Calculated properties

We ran HSE06 ΔSCF on r2SCAN+rVV10 geometries on a surface Ga atom (bonded to H and 3 O; 0.9 Å below the adsorbate-free surface's top heavy atom) beside reacted trisilylamine (split into H8NSi3 (on O) and H (on Ga)) on a-InGaZnO₄ (6.9 OH/nm²) (at a coverage of 0.86/nm²) (remark: its lab check passed, but had no case like this; one small patch, and a learned potential made the glass; the surface is metastable, as it has a lower form; its calibration, in a metal, may not carry over; other products may be lower) and found that its Ga 2p3/2 core-level binding energy (CLBE, from the surface's pre-adsorption vacuum level, aligned to one measured peak) is 1122.03 eV.